Computed values

formula  space group  system  theory  result
HfTaGe (hafnium tantalum germanide)  I4/mmm  -  HSE06  volume 18.3 Å³ per atom
intermetallic V10NbW  C2/m  ordered C2/m structure  r2SCAN  electronic density of states near the Fermi level (within about 0.4 eV) 1.451 states/eV per atom
BaSr3S4 (barium strontium sulfide)  P4/mmm  -  r2SCAN  bulk modulus B 50 GPa
NbMoTe4 (niobium molybdenum telluride)  Amm2  uniaxial strain ∥ [100]: +1.6%  HSE06  electronic density of states near the Fermi level (within about 0.2 eV) 0.345 states/eV per atom